Simulation summary

Task: estimate the HSE06+D3 result for Bi4As2S3 (space group P-3m1).
Answer: formation energy -0.2 eV per atom

In experiments on NiS2 (Pa-3), the bulk modulus is 109 GPa (vaesite, isothermal, linear P-V fit to 4 GPa, static compression).
Q: What does DFT (r2SCAN) give for pyrite-type NiS2 (space group Pa-3)?
A: The compression modulus is 94 GPa.

Task: estimate the r²SCAN+rVV10 result for intermetallic ZrAuGa2 (space group P4/mmm).
Answer: mass density 10.29 g/cc, energy above the convex hull of competing phases -7 meV/atom, E_coh 4.53 eV per atom and DOS at E_F 0.33 per eV per atom

Task: estimate the DFT (r2SCAN) result for BaLaCuS3 (space group Cmcm).
Answer: mass density 4.77 g/cc, energy above the convex hull of competing phases 9 meV/atom and E_coh 5.11 eV per atom

Q: What does DFT (PBEsol) give for Ti4Co4Ge7 (space group I4/mmm)?
A: The mass density is 7.65 g/cc, the energy above the convex hull of competing phases is -13 meV/atom and the DOS at E_F is 0.61 per eV per atom.

Task: estimate the hybrid DFT (HSE06) result for LiPH2Se2 (space group C2/m).
Answer: computed band-gap energy 2.5 eV

Q: What does r²SCANh give for titanium niobium sulfide (Ti15NbS32) (space group R-3m)?
A: The computed band-gap energy is 0.0 eV.

Experiment gives PbDyCuSe3 (orthorhombic) a density of 7.734 g/cm³ (calculated from X-ray cell).
Task: estimate the DFT (r2SCAN) result for lead dysprosium copper selenide (PbDyCuSe3) (space group Pnma).
Answer: mass density 7.64 g/cc and energy above the convex hull of competing phases -10 meV/atom